DFT results

Calculations on a carbon-on-nitrogen substitution (C_N) in lithium nitride hydride (space group C2/c, no. 15) (1 in 4) with r²SCAN+D3(BJ) yield a net spin magnetisation per cell of 1 Bohr magnetons and a largest local magnetic moment (spin contribution) of 0.359 Bohr magnetons.